DFT results

| Compound | Space group | System | Method | Result |
|---|---|---|---|---|
| monoclinic GdNiO2 | C2/m, No. 12 | - | r2SCAN+U | mass density 6.41 g/cm3; E_compound − E_competing phases 297 meV per atom |
| Fe2Co5Al | Pbam | - | DFT-r2SCAN | mass density 7.90 g/cm3; E_compound − E_competing phases 109 meV per atom; E_coh 4.71 eV atom⁻¹; electronic DOS g(E_F) 0.57 per eV per atom |
| hexagonal SrIr6Si4 | P-6m2, No. 187 | - | DFT-r2SCAN | mass density 13.68 g/cm3; E_compound − E_competing phases 2 meV per atom; E_coh 6.51 eV atom⁻¹; electronic DOS g(E_F) 0.28 per eV per atom |
| tetragonal LiSc(SeO4)2 | I-4, No. 82 | - | DFT-r2SCAN | mass density 4.40 g/cm3; E_compound − E_competing phases 85 meV per atom; E_coh 4.33 eV atom⁻¹ |
| tetragonal BaZn11 | I4_1/amd, No. 141 | - | DFT-r2SCAN | mass density 7.17 g/cm3; E_compound − E_competing phases 28 meV per atom; E_coh 1.70 eV atom⁻¹; electronic DOS g(E_F) 0.18 per eV per atom |
| orthorhombic SrPbGeO4 | P2_12_12_1, No. 19 | - | DFT-r2SCAN | mass density 6.54 g/cm3; E_compound − E_competing phases -17 meV per atom; E_coh 5.01 eV atom⁻¹ |
| tetragonal Ti4MoGe3 | I4/mcm, No. 140 | - | DFT-r2SCAN | mass density 6.69 g/cm3; E_compound − E_competing phases -2 meV per atom; E_coh 5.16 eV atom⁻¹; electronic DOS g(E_F) 0.50 per eV per atom |
| tetragonal GdRu4Sn4Sb2 | I-42m, No. 121 | - | DFT-r2SCAN | mass density 9.19 g/cm3; E_compound − E_competing phases -4 meV per atom; E_coh 4.68 eV atom⁻¹; electronic DOS g(E_F) 0.31 per eV per atom |
| rock-salt YTe | - | - | DFT-r2SCAN | mass density 6.14 g/cm3; E_compound − E_competing phases 36 meV per atom; E_coh 4.71 eV atom⁻¹; electronic DOS g(E_F) 0.57 per eV per atom |
| orthorhombic Ag4Cd3Sn | Pmma, No. 51 | - | DFT-r2SCAN | mass density 9.47 g/cm3; E_compound − E_competing phases 50 meV per atom; E_coh 2.25 eV atom⁻¹; electronic DOS g(E_F) 0.28 per eV per atom |
| hexagonal Ti2CuN | P6_3/mmc, No. 194 | - | DFT-r2SCAN | mass density 5.81 g/cm3; E_compound − E_competing phases 112 meV per atom; E_coh 5.50 eV atom⁻¹; electronic DOS g(E_F) 0.42 per eV per atom |
| rhombohedral V3Cr3Ge2 | R32, No. 155 | spin-restricted | DFT-r2SCAN | mass density 7.59 g/cm3; E_coh 4.24 eV atom⁻¹; electronic DOS g(E_F) 0.467 per eV per atom |